Sr₂YTaO₆ (space group I4/m, #87), electron carriers / r²SCAN + SOC / Seebeck coefficient (1e+18 cm⁻³ doping, 300 K) -553 μV/K / Seebeck coefficient (1e+19 cm⁻³ doping, 300 K) -360 μV/K / Seebeck coefficient (1e+20 cm⁻³ doping, 300 K) -198 μV/K / Seebeck coefficient (1e+21 cm⁻³ doping, 300 K) -77 μV/K
trigonal Se (space group P3121), electrons / r²SCAN + SOC (remark: The undoped crystal's own electrons and holes change the coefficient by 10 μV/K or more up to 10¹⁸ per cm³ at 900 K, and the second set's often at heavier doping and lower temperature too. Those values hang on the gap, and on giving electrons and holes the same relaxation time. r2SCAN usually makes a gap too narrow. HSE06 gives these bands a gap of 1.54 eV) / Seebeck coefficient (1e+18 cm⁻³ doping, 300 K) -371 μV/K / Seebeck coefficient (1e+19 cm⁻³ doping, 300 K) -185 μV/K / Seebeck coefficient (1e+20 cm⁻³ doping, 300 K) -63 μV/K / Seebeck coefficient (1e+21 cm⁻³ doping, 300 K) -48 μV/K